MnSe (space group P6$_{3}$/mmc) by r2SCAN meta-GGA (remark: not the ground state; doubtful: it relaxed to a cell whose proportions differ from the given one's by over 8%) -> net spin moment 2.50 Bohr magnetons per atom
V$_{6}$Cr$_{5}$Al (space group Immm) by HSE06 hybrid DFT -> calculated band-gap energy 0.00 eV
Ba3ZrTi2O9 (space group Amm2), +1% biaxial strain in the (001) plane, other dimensions held by rigid-ion Morse (force field) (remark: doubtful) -> strain energy 3.252 meV/atom, average of the two in-plane principal stresses (tension taken as positive) 3.806 GPa
BaCu$_{2}$SiSe$_{4}$ (space group I222) by SevenNet-0 (machine-learned potential) -> mean atomic volume 25.5 Å³ per atom
U2CoPtGe (space group Pmc21) by PET-OMat-S (machine-learned potential) -> isotropic shear modulus μ (Hill approximation) 37.70 GPa, modulus of elasticity (Hill average) 104.0 GPa, Poisson's ratio (Hill) 0.379, longitudinal wave velocity of the polycrystalline aggregate 3.634 km s⁻¹, isotropic aggregate V$_{S}$ 1.605 km s⁻¹, θ$_{D}$ from the mean sound velocity 205.0 K
Ru$_{5}$Al$_{2}$In (space group Cmmm) by r2SCAN meta-GGA -> calculated band-gap energy 0.00 eV
C4H8N3O4P (space group P1), at 1.5 GPa by r2SCAN meta-GGA -> calculated smallest direct gap 3.728 eV
ZnCl$_{2}$, isolated sheet, biaxially strained in plane by +0.75% by DFT-LDA -> strain energy 0.834 meV/atom, avg. in-plane σ$_{2D}$ (tension > 0) 0.497 N/m